Simulation summary

elementary step CH3CH2CHC* + * → CH3CHCHC* + H* on Ir(100) by harmonic transition-state theory on r2SCAN+rVV10//rev-vdW-DF2 (remark: the same calculation in rev-vdW-DF2 missed its lab check on barriers) => log₁₀ of the forward rate constant k_f (s⁻¹) at 200 °C 7.5, log₁₀ of the forward rate constant k_f (s⁻¹) at 300 °C 8.3, log₁₀ of the forward rate constant k_f (s⁻¹) at 400 °C 9.0, log10 of the backward rate constant in site⁻¹ s⁻¹ at 300 °C and unit coverages 3.3
elementary step *SiH3Br → *SiH3 + *Br over Sc/Si-terminated ScSi(010) (lattice parameters ordered c < a < b) by harmonic transition-state theory on rev-vdW-DF2 (remark: this method missed its lab check on barriers; the saddle has no imaginary mode on a rigid slab; it probably has a faster way to split; the saddle is mainly another motion than the bond's breaking) => log₁₀ of the forward rate constant k_f (s⁻¹) at 200 °C 12.1, log₁₀ of the forward rate constant k_f (s⁻¹) at 300 °C 12.2, log₁₀ of the forward rate constant k_f (s⁻¹) at 400 °C 12.2, log10 of the backward rate constant in site⁻¹ s⁻¹ at 300 °C and unit coverages 1.3, log10 of the reactive sticking coefficient at 300 °C 0.0
the reaction Rh(MeCp)(chd)* → Rh(chd)* + (MeCp)* on Rh(100), chd: 1,3-cyclohexadiene by harmonic transition-state theory on rev-vdW-DF2 (remark: this method missed its lab check on barriers; an adsorbed state has a lower form, perhaps behind a barrier; the path may rise further; only an estimate, as no saddle converged) => log₁₀ of the forward rate constant k_f (s⁻¹) at 200 °C 10.0, log₁₀ of the forward rate constant k_f (s⁻¹) at 300 °C 10.4, log₁₀ of the forward rate constant k_f (s⁻¹) at 400 °C 10.6
MoCl5(ads) → MoCl4(ads) + Cl(ads) on Si-terminated Mo3Si(110), CH3-precovered at 5.9 nm⁻², 1.35 nm² cell by harmonic transition-state theory on optB88-vdW//rev-vdW-DF2 (remark: the same calculation in rev-vdW-DF2 missed its lab check on clean surfaces' barriers; the layer rearranges into a higher form than its reference, and a lower one may exist; may be too fast, as any rise to the separated fragments isn't counted) => log₁₀ of the forward rate constant k_f (s⁻¹) at 200 °C 7.9, log₁₀ of the forward rate constant k_f (s⁻¹) at 300 °C 8.8, log₁₀ of the forward rate constant k_f (s⁻¹) at 400 °C 9.5, base-10 logarithm of the reaction probability per incident gas molecule at 300 °C, if not blocked by the layer 0.0
the reaction AlH(CH3)2Cl* → Al(CH3)2Cl* + H* on Al-terminated NiAl(100) by harmonic transition-state theory on RPBE//rev-vdW-DF2 (remark: a bond is so stretched that an adsorbate may be little more than its pieces) => log₁₀ of the forward rate constant k_f (s⁻¹) at 200 °C 6.6, log₁₀ of the forward rate constant k_f (s⁻¹) at 300 °C 7.7, log₁₀ of the forward rate constant k_f (s⁻¹) at 400 °C 8.6
the reaction Co(CH3CH(CH3)NCHCNCH(CH3)CH3)* → Co* + CH3CH(CH3)NCHCNCH(CH3)CH3* on Co/Si-terminated CoSi(100) precovered with 12.8 Si per nm², 1.56 nm² cell by harmonic transition-state theory on optB88-vdW//rev-vdW-DF2 (remark: the same calculation in rev-vdW-DF2 missed its lab check on clean surfaces' barriers; the surface itself rearranges; the path may rise further; only an estimate, as no saddle converged) => log₁₀ of the forward rate constant k_f (s⁻¹) at 200 °C -0.6, log₁₀ of the forward rate constant k_f (s⁻¹) at 300 °C 1.6, log₁₀ of the forward rate constant k_f (s⁻¹) at 400 °C 3.1
surface reaction CH3C(N)NCH2O* + O* ⟶ CH3C(N)NCHO* + OH* on the Cu(111) slab by harmonic transition-state theory on r2SCAN+rVV10//rev-vdW-DF2 (remark: the same calculation in rev-vdW-DF2 missed its lab check on barriers) => log10 k_fwd (s⁻¹ per site, unit coverages) at 200 °C 3.1, log10 k_fwd (s⁻¹ per site, unit coverages) at 300 °C 4.8, log10 k_fwd (s⁻¹ per site, unit coverages) at 400 °C 6.1, log10 of the backward rate constant in site⁻¹ s⁻¹ at 300 °C and unit coverages -4.2
CH3CH2I* → CH3CHI* + H* step on an Ru(0001) slab with 1.9 chd per nm² already adsorbed, 1.59 nm² cell, chd: 1,3-cyclohexadiene by harmonic transition-state theory on r2SCAN+rVV10//rev-vdW-DF2 (remark: the same calculation in rev-vdW-DF2 missed its lab check on clean surfaces' barriers; only an estimate, as no saddle converged; further bonds break past the saddle) => log₁₀ of the forward rate constant k_f (s⁻¹) at 200 °C -0.9, log₁₀ of the forward rate constant k_f (s⁻¹) at 300 °C 1.6, log₁₀ of the forward rate constant k_f (s⁻¹) at 400 °C 3.3